First-principles data

Task: estimate the RPBE ΔSCF on r2SCAN+rVV10 geometries result for a surface Ti atom (bonded to 5 N, and to Br of the adsorbate; level with the adsorbate-free surface's top heavy atom) beside reacted HBr (split into Br (on Ti) and H (on Ti)) on clean (100) surface of TiN (adsorption density 0.86 nm⁻²) (remark: its lab check passed, but had no case like this; its calibration, in a metal, may not carry over; other products may be lower).
Answer: core-level Ti 2p3/2 binding energy (from the Fermi level, calibrated to one measured line) 455.14 eV